According to PBE, the niobium technetium silicide NbTc2Si in Fm-3m has a volume of 14.7 Å³/atom. According to r2SCAN+rVV10, Zn2NF in P41212 has a volume of 13.7 Å³/atom. At the r2SCAN level, intermetallic ScMgZr in P4mm shows a volume of 23.4 Å³/atom. At the r2SCAN level, Mg5SrSb2As2 in P-3m1 shows a volume of 25.6 Å³/atom.